{"compound": "rhombohedral Sc2PBi", "space_group": "R-3m", "system": "hafnium substitutional on scandium, 1 in 14", "method": "PBEsol", "substitution energy [eV]": 0.7}